{"formula": "α-cristobalite SiO2(101) with 4.9 single silanols per nm²", "case": "O atom (in C2H6InO3; bonded to O and In; accepting an H bond from O) of the adsorbed product of the step O-InMe2* + O3 → O-InMe(OOOMe)* (earlier: InMe3 binds at O-H and loses Me as CH4), coverage 0.61 per nm²", "xc": "HSE06 ΔSCF on r2SCAN+rVV10 geometries", "remark": "its lab check passed, but had no case like this; the product may have lower forms", "O 1s core-electron binding energy (CEBE) from the adsorbate-free substrate's vacuum level on a scale anchored to one measured line [eV]": 537.99, "O 1s core-level shift with respect to the substrate line [eV]": 0.04}
{"formula": "(-111)-oriented monoclinic HfO2 after surface hydroxylation (2.3 × 10¹⁴ terminal and 2.3 × 10¹⁴ bridging OH groups/cm²)", "case": "surface O atom (bonded to 2 H and Hf; donating an H bond to O; 0.4 Å above the adsorbate-free surface's top heavy atom) beside reacted CF3COOH (split into C2F3O2 (on Hf) and H (on O)), coverage 0.76 per nm²", "xc": "HSE06 ΔSCF on r2SCAN+rVV10 geometries", "remark": "its lab check passed, but had no case like this; other products may be lower", "O 1s core-electron binding energy (CEBE) from the adsorbate-free substrate's vacuum level on a scale anchored to one measured line [eV]": 538.43, "O 1s core-level shift with respect to the substrate line [eV]": 3.24}
{"formula": "hydroxyl-covered (0001) face of alpha-Al2O3 bearing 15.3 bridged OH groups per square nanometre", "case": "surface O atom (bonded to H and 2 Al, and to Ti of the adsorbate; donating 2 H bonds to O; 0.1 Å below the adsorbate-free surface's top heavy atom) beside the adsorbed product of the step O-H* + O-TiCl3* → (O)2TiCl2* + HCl (earlier: TiCl4 binds at O-H and loses Cl as HCl), coverage 0.73 per nm²", "xc": "HSE06 ΔSCF on r2SCAN+rVV10 geometries", "remark": "its lab check passed, but had no case like this; the product may have lower forms", "O 1s core-electron binding energy (CEBE) from the adsorbate-free substrate's vacuum level on a scale anchored to one measured line [eV]": 535.97, "O 1s core-level shift with respect to the substrate line [eV]": 1.81}